First-principles data

## trigonal Ba₂SrS₃ (P-3m1)
r2SCAN+rVV10 results
isochoric specific heat capacity (298 K): 0.312 J/g·K